{"compound": "monoclinic ZnCdSn₃O₈ (zinc cadmium tin oxide)", "space_group": "Cm, No. 8", "system": "under uniaxial strain of +1.5% in the [010] direction, other dimensions fixed", "method": "PBEsol", "lowest optical phonon at the zone centre (negative if imaginary) [cm⁻¹]": 92.49}
{"compound": "cubic Pd₃Rh intermetallic", "space_group": "Pm3̄m, No. 221", "system": "in the unit cell of Pd₃Ag", "method": "r2SCAN", "lowest optical phonon at the zone centre (negative if imaginary) [cm⁻¹]": 137.6, "electron-phonon coupling constant λ": 0.439, "electrons' mean free path at 300 K [nm]": 5.257}
{"compound": "cubic TiNbVW intermetallic", "space_group": "F4̄3m, No. 216", "system": "biaxially strained by -1.5% in the (001) plane", "method": "HSE06", "lowest optical phonon at the zone centre (negative if imaginary) [cm⁻¹]": 145.2}
{"compound": "BaPtZn2", "space_group": "R-3m", "method": "MACE-MPA-0 (machine-learned potential)", "lowest optical phonon at the zone centre (negative if imaginary) [cm⁻¹]": 27.41}